Computed values

At the ωB97X-D3(BJ) level, gaseous CCl2I2 (name: dichlorodiiodomethane) shows a ZPE correction of 0.223 eV, a harmonic wavenumber of the lowest-frequency vibration of 114 1/cm and a highest harmonic vibrational frequency of 806 1/cm. At the ωB97X-D3(BJ) level, gaseous CuCp(PF3)⁻ (doublet, anion of: (cyclopentadienyl)(trifluorophosphine)copper) shows a ZPE correction of 2.459 eV. According to ωB97X-D3(BJ), gaseous BBr3⁻ (doublet, anion of: boron tribromide) has a ZPE correction of 0.133 eV. At the ωB97X-D3(BJ) level, gaseous VOBr3⁺ (doublet, cation of: tribromooxovanadium) shows a ZPE correction of 0.182 eV, a harmonic wavenumber of the lowest-frequency vibration of 52 1/cm and a highest harmonic vibrational frequency of 1219 1/cm. At the ωB97X-D3(BJ) level, gaseous Hf(GeH3)Cl3⁺ (doublet, cation of: trichloro(germyl)hafnium) shows a ZPE correction of 0.693 eV, a harmonic wavenumber of the lowest-frequency vibration of 36 1/cm and a highest harmonic vibrational frequency of 2258 1/cm. According to ωB97X-D3(BJ), gaseous PtH2⁺ (doublet, cation of: platinum dihydride) has a ZPE correction of 0.354 eV. At the ωB97X-D3(BJ) level, gaseous SiCl(NH2) (name: amidochlorosilicon) shows a ZPE correction of 0.766 eV, a harmonic wavenumber of the lowest-frequency vibration of 269 1/cm and a highest harmonic vibrational frequency of 3691 1/cm. At the ωB97X-D3(BJ) level, gaseous BEtCl2⁻ (doublet, anion of: dichloro(ethyl)borane) (remark: the ion is at best metastable) shows a ZPE correction of 1.926 eV. According to ωB97X-D3(BJ), gaseous PtCl2⁻ (doublet, anion of: platinum dichloride) has a ZPE correction of 0.052 eV. At the ωB97X-D3(BJ) level, gaseous C2F5CH2OH⁻ (doublet, in loosely held pieces, anion of: 2,2,3,3,3-pentafluoro-1-propanol) shows a ZPE correction of 1.695 eV. At the ωB97X-D3(BJ) level, gaseous HfF2(NMe2)2⁺ (doublet, cation of: bis(dimethylamido)difluorohafnium) shows a ZPE correction of 4.535 eV. According to ωB97X-D3(BJ), gaseous GeH3(SiH3)⁻ (doublet, anion of: (silyl)germane) (remark: the ion is at best metastable) has a ZPE correction of 1.165 eV, a harmonic wavenumber of the lowest-frequency vibration of 161 1/cm and a highest harmonic vibrational frequency of 2084 1/cm. At the ωB97X-D3(BJ) level, gaseous SeO2(OH)2 (name: dihydroxodioxoselenium) shows a ZPE correction of 0.969 eV, a harmonic wavenumber of the lowest-frequency vibration of 184 1/cm and a highest harmonic vibrational frequency of 3801 1/cm. According to ωB97X-D3(BJ), gaseous RhF6⁻ (triplet, anion of: rhodium hexafluoride) has a ZPE correction of 0.370 eV, a harmonic wavenumber of the lowest-frequency vibration of 178 1/cm and a highest harmonic vibrational frequency of 680 1/cm. According to ωB97X-D3(BJ), gaseous W(C6H6)⁺ (doublet, cation of: (benzene)tungsten) has a ZPE correction of 2.790 eV. According to ωB97X-D3(BJ), gaseous thd⁺ (singlet, rearranged, cation of: the neutral radical of the 2,2,6,6-tetramethyl-3,5-heptanedionato ligand) has a ZPE correction of 7.684 eV. According to ωB97X-D3(BJ), gaseous TaCl3I (name: trichloroiodotantalum) has a ZPE correction of 0.117 eV, a harmonic wavenumber of the lowest-frequency vibration of 55 1/cm and a highest harmonic vibrational frequency of 417 1/cm. According to ωB97X-D3(BJ), gaseous WSF2⁻ (doublet, anion of: difluorosulfidotungsten) has a ZPE correction of 0.133 eV. At the ωB97X-D3(BJ) level, gaseous BMe3(AsH3)⁺ (doublet, cation of: (arsine)trimethylboron) shows a ZPE correction of 3.757 eV. At the ωB97X-D3(BJ) level, gaseous InCl(OH)2⁻ (doublet, anion of: chlorodihydroxoindium) shows a ZPE correction of 0.705 eV, a harmonic wavenumber of the lowest-frequency vibration of 94 1/cm and a highest harmonic vibrational frequency of 3877 1/cm. According to ωB97X-D3(BJ), gaseous Si(SiMe3)Cl2⁺ (singlet, cation of: dichloro(trimethylsilyl)silicon) has a ZPE correction of 3.169 eV. At the ωB97X-D3(BJ) level, gaseous SF5 (name: sulfur pentafluoride) shows a ZPE correction of 0.423 eV, a harmonic wavenumber of the lowest-frequency vibration of 236 1/cm and a highest harmonic vibrational frequency of 904 1/cm. At the ωB97X-D3(BJ) level, gaseous GaCl(PH3)⁺ (doublet, cation of: chloro(phosphine)gallium) shows a ZPE correction of 0.770 eV, a harmonic wavenumber of the lowest-frequency vibration of 37 1/cm and a highest harmonic vibrational frequency of 2562 1/cm. At the ωB97X-D3(BJ) level, gaseous CrF5⁺ (singlet, in loosely held pieces, cation of: chromium pentafluoride) (remark: a ground state's spin is unsure) shows a ZPE correction of 0.302 eV, a harmonic wavenumber of the lowest-frequency vibration of 36 1/cm and a highest harmonic vibrational frequency of 962 1/cm. At the ωB97X-D3(BJ) level, gaseous ReF3⁻ (quartet, anion of: rhenium trifluoride) shows a ZPE correction of 0.139 eV. At the ωB97X-D3(BJ) level, gaseous GeMe3Et (name: ethyltrimethylgermane) shows a ZPE correction of 4.788 eV. At the ωB97X-D3(BJ) level, gaseous SeMe(vinyl)⁺ (doublet, cation of: methyl(vinyl)selenium) shows a ZPE correction of 2.179 eV. At the ωB97X-D3(BJ) level, gaseous RuH2(PF3)2⁻ (doublet, anion of: dihydridobis(trifluorophosphine)ruthenium) shows a ZPE correction of 0.919 eV. At the ωB97X-D3(BJ) level, gaseous MgBr(OH) (name: bromo(hydroxo)magnesium) shows a ZPE correction of 0.356 eV, a harmonic wavenumber of the lowest-frequency vibration of 82 1/cm and a highest harmonic vibrational frequency of 4090 1/cm. According to ωB97X-D3(BJ), gaseous (CF3)2CO (name: hexafluoroacetone) has a ZPE correction of 1.062 eV. At the ωB97X-D3(BJ) level, gaseous Ti(NEtMe) (name: (ethylmethylamido)titanium) (remark: a ground state's spin is unsure) shows a ZPE correction of 2.988 eV. According to ωB97X-D3(BJ), gaseous IrHCl3⁻ (singlet, anion of: trichlorohydridoiridium) has a ZPE correction of 0.303 eV, a harmonic wavenumber of the lowest-frequency vibration of 83 1/cm and a highest harmonic vibrational frequency of 2496 1/cm.